DFT results

formula & symmetry & functional & remark & result \\
\hline
Cs2ScInBr6 & Fm-3m & r²SCAN & - & density ρ 3.91 g cm⁻³; energy relative to competing phases 26 meV per atom; cohesive energy 3.37 eV/atom \\
Cu3 O10 V2 Zn2 & P-3m1 & r²SCAN & - & energy relative to competing phases 35 meV per atom \\
Au1 Ca1 & Pm-3m & r²SCAN & - & density ρ 8.40 g cm⁻³; cohesive energy 3.57 eV/atom; density of states at the Fermi level 0.66 per eV per atom \\
B1 F6 Mn1 & P-1 & r2SCAN+U+rVV10 & the magnetic order is undecided & net spin moment 0.5 μB/atom \\
vacancy-ordered double perovskite rubidium hexachloropalladate & Fm-3m & HSEsol & - & calculated energy gap 2.5 eV \\
As3 Cl6 Te3 Y7 & Cm & r2SCAN+rVV10 & - & net spin moment 0.0 μB/atom \\
Bi1 F1 S1 & R3m & HSE06+D3 & - & net spin moment 0.0 μB/atom \\
Gd1 Sb1 Te1 & P4/nmm & r²SCAN & - & net spin moment 0.0 μB/atom \\